- EuSb2TeO8 [#5]: DFT-r2SCAN largest atomic moment 6.58 μB, magnetisation 0.00 T, size of the spin polarisation at Fermi level 0.0 %, lead of parallel spins over the best other order -1 meV per magnetic atom
- Cu5Co3Mn2S8 [I-42m]: DFT-r2SCAN largest atomic moment 3.91 μB, magnetisation 0.23 T, size of the spin polarisation at Fermi level 100 %
- CoI2 [#217]: r²SCAN+U largest atomic moment 2.58 μB, magnetisation 0.00 T, lead of parallel spins over the best other order -30 meV per magnetic atom
- Y5Bi3F [P63/mcm]: DFT-r2SCAN (remark: the magnetic order is undecided) largest atomic moment 0.23 μB, magnetisation 0.00 T, size of the spin polarisation at Fermi level 0.0 %, lead of parallel spins over the best other order -1.3 meV per magnetic atom
- Gd6CoBi2 [#189]: DFT-r2SCAN largest atomic moment 7.54 μB, magnetisation 2.16 T, size of the spin polarisation at Fermi level 7 %
- CsV2F7 [#63]: r²SCAN+rVV10 largest atomic moment 1.61 μB, magnetisation 0.00 T, lead of parallel spins over the best other order -18 meV per magnetic atom
- V2F5 [#15]: r²SCAN+U largest atomic moment 2.19 μB, magnetisation 0.66 T, lead of parallel spins over the best other order 2 meV per magnetic atom
- Sr2InRuO6 [P42/n]: DFT-r2SCAN largest atomic moment 1.59 μB, magnetisation 0.00 T, lead of parallel spins over the best other order -21 meV per magnetic atom
- Cs2AgFeF6 [#225]: DFT-PBE largest atomic moment 3.89 μB, magnetisation 0.00 T, lead of parallel spins over the best other order -11 meV per magnetic atom
- Mn2CrBrCl5 [#31]: r²SCAN+U+rVV10 largest atomic moment 4.44 μB, magnetisation 0.00 T, lead of parallel spins over the best other order -26 meV per magnetic atom
- LiMn6Bi6 [P-62m]: DFT-r2SCAN largest atomic moment 4.14 μB, magnetisation 0.93 T, size of the spin polarisation at Fermi level 12 %, lead of parallel spins over the best other order 77 meV per magnetic atom
- MoCl3 [C2/c]: r²SCAN+rVV10 largest atomic moment 1.62 μB, magnetisation 0.00 T
- Li3V6O13 [Cm]: r²SCAN+U (remark: the magnetic order is undecided) largest atomic moment 1.21 μB, magnetisation 0.35 T, lead of parallel spins over the best other order 1 meV per magnetic atom
- Cs2ReO2F4 [#12]: DFT-r2SCAN (remark: the magnetic order is undecided) largest atomic moment 0.43 μB, magnetisation 0.07 T, lead of parallel spins over the best other order 0.0 meV per magnetic atom
- Co(OH)F [Pmn21]: DFT-r2SCAN largest atomic moment 2.55 μB, magnetisation 0.00 T, lead of parallel spins over the best other order -38 meV per magnetic atom
- Ac2CrMoO6 [P21/m]: r²SCAN+U largest atomic moment 2.38 μB, magnetisation 0.00 T, lead of parallel spins over the best other order -108 meV per magnetic atom